Simulation summary

monoclinic Ta4Mo3 intermetallic [#12] | EAM (force field) (remark: without LO-TO splitting) | highest optical phonon frequency at Γ: 222 1/cm
InGaSSe, point defect Pb_Ga in a sheet, 1 in 9 | HSE03 | calculated maximum gap around the Fermi energy: 0.630 eV | calculated gap between the highest occupied and lowest unoccupied levels: 0.436 eV | total magnetic moment per cell: 1 μB | largest single-site spin moment (m_max): 0.129 μB
orthorhombic Ti2RuNiGe2 (titanium ruthenium nickel germanide) [#31] | optPBE-vdW | density of electronic states g(E) within roughly 0.4 eV on either side of the Fermi level: 0.693 states/eV per atom
monoclinic LiPbBr3 (lithium lead bromide) [#11], point defect Na_Li, 1 in 6 | GGA-PBEsol (remark: doubtful: it relaxed to a cell whose proportions differ from the given one's by over 8%) | substitutional energy: 0.14 eV
hexagonal La3MnInS7 (lanthanum manganese indium sulfide) [#173] | HSE (remark: not the ground state) | C44: 31.23 GPa | largest single-site spin moment (m_max): 4.508 μB | Poisson's ratio (Hill): 0.268 | v_L (polycrystal): 4.397 km s⁻¹ | polycrystalline transverse sound velocity: 2.475 km s⁻¹ | elastic-constant Debye temperature T_D: 284.5 K
orthorhombic Y4Al3Zn3 intermetallic [#38] | HSE (remark: doubtful: it includes the strain energy of another functional's geometry) | E_form: -0.48 eV per atom
monoclinic Nb2W2Mo3 intermetallic [#12], (1 0 0) surface, 14.9 Å film | vdW-DF-cx (remark: doubtful: it includes the strain energy of another functional's geometry) | surface formation energy: 3.63 J/m²
orthorhombic AuCu2Zn intermetallic [#25], (1 1 0) surface, 6.5 Å film | r²SCAN | surface formation energy: 1.14 J/m²
YSc2S3 [P-3m1], (10-10) surface, 9.6 Å film | HSE (remark: doubtful: it includes the strain energy of another functional's geometry) | surface formation energy: 1.11 J/m²
triclinic FeCl3 (iron chloride) [#1] | DD-r2SCANH | calculated maximum gap around the Fermi energy: 3.999 eV | calculated gap between the highest occupied and lowest unoccupied levels: 3.999 eV | largest single-site spin moment (m_max): 4.040 μB; vs expt.: FeCl3 (rhombohedral): ordered moment = 4.3 μB (for Fe, neutron diffraction)
orthorhombic Ta2Nb2Ir5 intermetallic [#71] | GGA-PBEsol | volume: 15.6 Å³/atom
orthorhombic MgPd2 intermetallic [#62], (0 0 1) surface, 12.2 Å film | HSE | work function: 4.07 eV
Rh2Pd13 [P-1] | HSE | magnetic moment per atom: 0.59 μ_B/atom
Sc4PSe2S [P2/m], neutral Se-on-S antisite, 32-atom cell, from the pure elements | MACE-MPA-0 (machine-learned potential) | energy of formation: 0.60 eV
tetragonal Ir4Cu intermetallic [#87], (1 0 1) surface, 12.8 Å film | HSEsol (remark: doubtful: it includes the strain energy of another functional's geometry) | surface formation energy: 3.30 J/m²
tetragonal Sc3NiZn2 intermetallic [#123], (1 1 0) surface, 9.1 Å film | HISS | work function: 3.75 eV
orthorhombic Zr6FeCo5 intermetallic [#65], (0 1 0) surface, 6.7 Å film | GGA-PBEsol | surface formation energy: 1.79 J/m²
hexagonal CaNi3CuB (calcium nickel copper boride) [#191] | r²SCAN | density of electronic states g(E) within roughly 0.4 eV on either side of the Fermi level: 0.361 states/eV per atom
trigonal LiTl2GaF6 (lithium thallium gallium fluoride) [#164], neutral point defect V_F, 30-atom cell | HSE | calculated maximum gap around the Fermi energy: 3.374 eV | calculated gap between the highest occupied and lowest unoccupied levels: 1.426 eV | total magnetic moment per cell: 1 μB | largest single-site spin moment (m_max): 0.118 μB
Y2FeGa6 intermetallic, (111)-oriented film, about 15 Å thick (on the ordered crystal's own axes), with In for the outermost Ga | r²SCAN | density of electronic states g(E) within roughly 0.2 eV on either side of the Fermi level: 0.329 states/eV per atom | spin polarisation in the vicinity of the Fermi level: -23.63 % | largest single-site spin moment (m_max): 2.603 μB
TaMo6 [I4/mmm], (100) surface, 4.7 Å film | HSE (remark: doubtful: it includes the strain energy of another functional's geometry) | surface formation energy: 3.69 J/m²
Na2AgAsS4 [I-4], (100) surface, 3.5 Å film | GGA-PBEsol | ionization energy: 6.02 eV
hexagonal Nb2Cr3Si (niobium chromium silicide) [#194], point defect Ge_Si, 1 in 6 | GGA-PBEsol | density of electronic states g(E) within roughly 0.4 eV on either side of the Fermi level: 0.611 states/eV per atom
monoclinic Y2Pt8P (yttrium platinum phosphide) [#8], neutral point defect N_i, 33-atom cell, from the pure elements | SCAN+rVV10 (remark: doubtful: it includes the strain energy of another functional's geometry) | energy of formation: 1.14 eV